First-principles data

α-quartz SiO₂ (space group P3₂21, #154), +2.4% isotropic strain within the (0001) plane by GGA-PBEsol => out-of-plane strain normal to (0001) -0.316 %
HfTi2Mo3N6 (space group P3m1), +0.8% biaxial strain in the (0001) plane by r²SCAN => out-of-plane strain normal to (0001) -0.490 %
W₂N (space group P-31m, #162), +1% isotropic strain within the (0001) plane by GGA-PBE => out-of-plane strain normal to (0001) -1.297 %
Ga₄TeSeS₂ (space group P3m1, #156), +1.6% isotropic strain within the (0001) plane by PBE+D3(BJ) => out-of-plane strain normal to (0001) -0.980 %